- the reactant complex of the gas-phase ligand exchange IrCl3 + SiH3N(CH3)2 → Ir(N(CH3)2)Cl2 + SiH3Cl, triplet: ωB97X-D3(BJ) d(Ir–Cl) for the bond broken by the reaction 2.27 angstrom, Ir–Cl Mayer BO (bond cleaved in the reaction) 0.93, d(Si–N) for the bond broken by the reaction 1.74 angstrom, Si–N Mayer BO (bond cleaved in the reaction) 1.02, Ir–N distance (bond formed in the reaction) 2.45 angstrom, Ir–N Mayer BO (bond made in the reaction) 0.31
- gas-phase adduct of IrCl(CO)3 with H2O2 preceding protonolysis to Ir(OOH)(CO)3 and HCl, in the singlet electronic state: ωB97X-D3(BJ) d(Ir–Cl) for the bond broken by the reaction 2.34 angstrom, Ir–Cl Mayer BO (bond cleaved in the reaction) 0.68, d(H–O) for the bond broken by the reaction 0.98 angstrom, H–O Mayer BO (bond cleaved in the reaction) 0.93, Ir–O distance (bond formed in the reaction) 3.55 angstrom, Ir–O Mayer BO (bond made in the reaction) 0.03